Simulation summary

When Zr substituting for Hf (site 2 of 3) in Hf3S4Te2 in P3m1 (1 in 12) is calculated with r²SCAN+D3(BJ), the ΔE_sub is -0.03 eV.
When Zr incorporated on the Pb sublattice (ZrPb) in rocksalt PbSe (substituted fraction x = 1/16) is calculated with r²SCAN+rVV10 (remark: doubtful), the ΔE_sub is -0.64 eV.
We ran vdW-DF3-opt1 on Te substituting for Si in BaSi2 in P4332 (1 in 16) and found that its ΔE_sub is 0.05 eV.
When P substituting for As in BaCuAs in I41md (1 in 10) is calculated with r²SCAN+rVV10, the ΔE_sub is 0.07 eV.